Experiment gives KWSbO6 (pyrochlore-related, Fd-3m) a density of 5.4886 g/cm³ (powder, calculated from X-ray cell). According to r2SCAN+rVV10, KWSbO$_6$ (Ima2) has a density ρ of 5.39 g/cm3, an energy relative to the most stable decomposition products of -16 meV/atom and an atomisation energy per atom of 5.32 eV/atom.
In experiments on LaOF (CaF2 type, Fm-3m), the density is 6 g/cm³ (X-ray density from lattice constants, X-ray diffraction). At the r2SCAN+rVV10 level, rhombohedral lanthanum oxyfluoride shows a density ρ of 6.10 g/cm3, an energy relative to the most stable decomposition products of -54 meV/atom and an atomisation energy per atom of 6.86 eV/atom.
According to r2SCAN, CoCu$_3$Al$_4$ (P4/mmm) has a density ρ of 5.93 g/cm3, an energy relative to the most stable decomposition products of 21 meV/atom, an atomisation energy per atom of 4.15 eV/atom and a N(E$_F$) of 0.16 per eV per atom.
Experiment gives InVO4 (phase not stated) a density of 4.61 g/cm³ (crystalline phase). At the r2SCAN+rVV10 level, indium vanadate-I shows a density ρ of 4.64 g/cm3, an energy relative to the most stable decomposition products of 26 meV/atom and an atomisation energy per atom of 5.45 eV/atom.
At the r2SCAN+rVV10 level, In$_2$AsP (P$\bar{4}$m2) shows a density ρ of 5.20 g/cm3, an energy relative to the most stable decomposition products of 5 meV/atom and an atomisation energy per atom of 3.33 eV/atom.
According to r2SCAN+rVV10, KSnBr3 (Pnma) has a density ρ of 4.14 g/cm3, an energy relative to the most stable decomposition products of 4 meV/atom and an atomisation energy per atom of 3.07 eV/atom.
According to r2SCAN, KInS$_2$ (P6$_3$/mmc) has a density ρ of 3.77 g/cm3, an energy relative to the most stable decomposition products of 39 meV/atom and an atomisation energy per atom of 3.42 eV/atom.
At the r2SCAN+rVV10 level, Rb2SiTe5 (I4/mcm) shows a density ρ of 4.87 g/cm3, an energy relative to the most stable decomposition products of 16 meV/atom and an atomisation energy per atom of 2.98 eV/atom.
According to r2SCAN, Dy3SiS2 (Immm) has a density ρ of 7.18 g/cm3, an energy relative to the most stable decomposition products of -3 meV/atom and a N(E$_F$) of 0.25 per eV per atom.
As measured, Sn4P3 (R-3m) has a density of 5.87 g/cm³ (As3Sn4 type, X-ray diffraction). At the r2SCAN+rVV10 level, tetratin triphosphide (Sn$_4$P$_3$) (R$\bar{3}$m) shows a density ρ of 5.87 g/cm3, an energy relative to the most stable decomposition products of 7 meV/atom, an atomisation energy per atom of 3.55 eV/atom and a N(E$_F$) of 0.23 per eV per atom.
According to r2SCAN+U, SrBiFeTiO$_6$ (R3) has a density ρ of 6.65 g/cm3 and an energy relative to the most stable decomposition products of 21 meV/atom.
According to r2SCAN+rVV10, Cu$_2$Ga$_2$TeSe$_3$ (C2) has a density ρ of 5.74 g/cm3, an energy relative to the most stable decomposition products of 14 meV/atom and an atomisation energy per atom of 3.60 eV/atom.
At the r2SCAN level, LiPuBi (P6$_3$/mmc) shows a density ρ of 10.09 g/cm3, an energy relative to the most stable decomposition products of -6 meV/atom, an atomisation energy per atom of 3.07 eV/atom and a N(E$_F$) of 1.01 per eV per atom.
According to r2SCAN+rVV10, K4HfSe4 (P42/nmc) has a density ρ of 3.53 g/cm3, an energy relative to the most stable decomposition products of 6 meV/atom and an atomisation energy per atom of 3.85 eV/atom.
According to PBEsol, Co2ZnSi (Fm-3m) has a density ρ of 8.21 g/cm3, an energy relative to the most stable decomposition products of 39 meV/atom and a N(E$_F$) of 0.57 per eV per atom.
According to r2SCAN+rVV10, Tm$_2$PbTe (R$\bar{3}$m) has a density ρ of 9.65 g/cm3, an energy relative to the most stable decomposition products of 15 meV/atom and a N(E$_F$) of 0.15 per eV per atom.